First-principles data

LiCaAgC4 (P1) | r2SCAN | mass density 3.12 g/cm^3 | energy above the convex hull of competing phases 387 meV/atom | energy of cohesion 5.05 eV atom⁻¹
SrNi2P2 (I4/mmm) | r2SCAN | mass density 5.28 g/cm^3 | energy above the convex hull of competing phases -1 meV/atom | energy of cohesion 4.45 eV atom⁻¹ | Fermi-level density of states 0.59 per eV per atom
PdLa$_{2}$As$_{2}$ (P6$_{3}$/mmc, no. 194) | r2SCAN+rVV10 | mass density 7.06 g/cm^3 | energy above the convex hull of competing phases 3 meV/atom | energy of cohesion 5.38 eV atom⁻¹ | Fermi-level density of states 0.13 per eV per atom
Na$_{2}$CsBSe$_{3}$ (Pmmn, no. 59) | r2SCAN+rVV10 | mass density 3.61 g/cm^3 | energy above the convex hull of competing phases 6 meV/atom | energy of cohesion 3.50 eV atom⁻¹